| Crystal | Space group | Case | Method | Thermal expansion anisotropy (α_max − α_min along the cell axes) from 300 K to 1600 K in MD with a universal potential [ppm/°C] |
|---|---|---|---|---|
| ZrCu2Al5 | I4/mmm | temperature: 1600 | PET-MAD | 4.1 |
| Co2Al5 | P63/mmc | temperature: 1600 | PET-MAD | 1.7 |
| τ4-FeAl3Si2 | #60 | temperature: 1600 | PET-MAD | 3.5 |